Calculated properties

Bi2Ta3S6 (space group #193) | DFT-r2SCAN | normalized first moment of the occupied S 3p projected density of states about EF: -3.89 eV
ordered Ba0.5Sr0.5Al2 (space group #216) | DFT-r2SCAN | ⟨q_Bader⟩(Ba): 0.95 e | ⟨q_Bader⟩(Sr): 1.23 e | ⟨q_Bader⟩(Al): -0.55 e